Computed values

According to ωB97X-D3(BJ), gaseous MgCp(tBu) (name: (tert-butyl)(cyclopentadienyl)magnesium) has a Hirshfeld atomic charge of Mg of 0.53 e, a Hirshfeld (stockholder) charge of coordinated cyclopentadienyl of -0.21 e and a net charge on the tert-butyl ligand from Hirshfeld population analysis of -0.32 e. According to ωB97X-D3(BJ), gaseous MgCp(SiMe3)⁻ (doublet, anion of: (cyclopentadienyl)(trimethylsilyl)magnesium) (remark: the ion is at best metastable) has a Hirshfeld atomic charge of Mg of 0.04 e, a Hirshfeld (stockholder) charge of coordinated cyclopentadienyl of -0.55 e, a Hirshfeld group charge on the trimethylsilyl (TMS) ligand of -0.49 e, a Hirshfeld atomic spin population of magnesium of 0.66, a Cp spin population (Hirshfeld) of 0.15 and a Hirshfeld group spin population of Si(CH3)3 of 0.19. At the ωB97X-D3(BJ) level, gaseous MgCp(vinyl) (name: (cyclopentadienyl)(vinyl)magnesium) shows a Hirshfeld atomic charge of Mg of 0.54 e, a Hirshfeld (stockholder) charge of coordinated cyclopentadienyl of -0.21 e and a Hirshfeld charge on the vinyl group of -0.33 e.